Simulation summary

| Crystal | Space group | System | Theory | Result |
|---|---|---|---|---|
| lead calcium sulfide PbCaS2 | No. 166 | - | MACE-MPA-0 (machine-learned potential) | shear modulus (Hill average) 32.23 GPa; Young's modulus (Hill average) 80.68 GPa; elastic constant C11 92.82 GPa; elastic constant C12 28.17 GPa; elastic constant C13 38.03 GPa; elastic constant C33 93.59 GPa |
| RhCu3 intermetallic | No. 187 | - | HSE06 hybrid DFT | formation energy 0.03 eV/atom |
| BaIr2Sb2 | I4/mmm | - | HISS | lowest optical phonon at the zone centre (negative if imaginary) 72.95 cm⁻¹ |
| TiPt3S6Te2 | P3m1 | - | HSE06+D3(BJ) | computed band gap 0.00 eV |
| strontium ruthenium mercury hydride SrRuHgH6 | No. 160 | - | AM05 | elastic Debye temperature 269.2 K |
| ordered Mg0.5Zn0.5O | No. 166 | +0.8% uniaxial strain parallel to [0001] | MACE-MPA-0 (machine-learned potential) | energy relative to the unstrained cell 0.513 meV/atom; uniaxial stress, positive in tension 2.076 GPa |
| Sc2CSb | No. 194 | cell parameters taken from Ti2CSb | TM | density of states within about 0.2 eV of the Fermi level 0.232 states/eV per atom |
| Ti3TeSe5 | No. 157 | - | rev-vdW-DF2 | formation energy -1.11 eV/atom |